Computed values

* Li3LuP2 (P-3m1), anion: P: r²SCAN+rVV10 energy of hydrolysis to PH3 -1.37 eV per H₂O